Computed values

monoclinic HfO4Pb2 in P21/c, no. 14
functional: DFT-r2SCAN
density-of-states mass of the electrons: 1.33 mₑ
electron mass in the lightest direction: 0.39 mₑ
electron mass in the heaviest direction: 2.76 mₑ
electrons' distance to the next band at their edge: 0.55 eV
density-of-states mass of the holes: 2.62 mₑ
hole mass in the lightest direction: 0.87 mₑ

monoclinic B2O6Zn3
functional: DFT-r2SCAN
density-of-states mass of the electrons: 0.44 mₑ
electron mass in the lightest direction: 0.43 mₑ
electron mass in the heaviest direction: 0.46 mₑ
electrons' distance to the next band at their edge: 1.68 eV
density-of-states mass of the holes: 5.18 mₑ
hole mass in the lightest direction: 2.32 mₑ

orthorhombic CsHgSe3Y in Cmcm, no. 63
functional: r2SCAN+rVV10
density-of-states mass of the electrons: 0.29 mₑ
electron mass in the lightest direction: 0.24 mₑ
electron mass in the heaviest direction: 0.49 mₑ
electrons' distance to the next band at their edge: 0.87 eV
density-of-states mass of the holes: 1.06 mₑ
hole mass in the lightest direction: 0.29 mₑ

Rb2Sn2O3 in R-3m
functional: r2SCAN+rVV10
density-of-states mass of the electrons: 0.77 mₑ
electron mass in the lightest direction: 0.40 mₑ
electron mass in the heaviest direction: 0.60 mₑ
electrons' distance to the next band at their edge: 0.00 eV
density-of-states mass of the holes: 0.24 mₑ
hole mass in the lightest direction: 0.22 mₑ

Zn2SeCl2 in I-4m2
functional: r2SCAN+D4
density-of-states mass of the electrons: 0.31 mₑ
electrons' least distance to the next band, among the states near their edge: 0.39 eV
electron mass in the lightest direction: 0.23 mₑ
electron mass in the heaviest direction: 0.80 mₑ
electrons' distance to the next band at their edge: 0.68 eV
density-of-states mass of the holes: 3.02 mₑ

hexagonal Al3C3Sc in P63/mmc, no. 194
functional: r2SCAN+rVV10
density-of-states mass of the electrons: 1.11 mₑ
electron mass in the lightest direction: 0.31 mₑ
electron mass in the heaviest direction: 0.80 mₑ
electrons' distance to the next band at their edge: 0.30 eV
density-of-states mass of the holes: 0.56 mₑ
hole mass in the lightest direction: 0.15 mₑ

B-O5V2 in C2/c, no. 15
functional: DFT-r2SCAN
density-of-states mass of the electrons: 3.60 mₑ
electron mass in the lightest direction: 0.64 mₑ
electron mass in the heaviest direction: 11.09 mₑ
electrons' distance to the next band at their edge: 0.41 eV
density-of-states mass of the holes: 3.45 mₑ
hole mass in the lightest direction: 1.72 mₑ

orthorhombic CuI in Cmcm, no. 63
functional: r2SCAN+rVV10
density-of-states mass of the electrons: 0.30 mₑ
electron mass in the lightest direction: 0.19 mₑ
electron mass in the heaviest direction: 0.63 mₑ
electrons' distance to the next band at their edge: 0.41 eV
density-of-states mass of the holes: 0.87 mₑ
hole mass in the lightest direction: 0.24 mₑ
observed: CuI (F-43m): electron mass = 0.33 m_e; CuI (γ, F-43m): hole mass = 1.4 m_e